First-principles data

Formula, Space group, Case, Method, Result
Mg2Zn3O5, "Imm2, orthorhombic", "+3% biaxial strain in (010), no Poisson relaxation", r²SCAN, mean NN distance 2.005 Å; d_min(Mg–first shell) 2.002 Å; maximum first-shell bond length around magnesium 2.010 Å
WMoO6, Pm, "+3% biaxial strain in the (001) plane, other dimensions held", rVV10, mean NN distance 1.799 Å; d_min(O–first shell) 1.687 Å; maximum first-shell bond length around oxygen 2.015 Å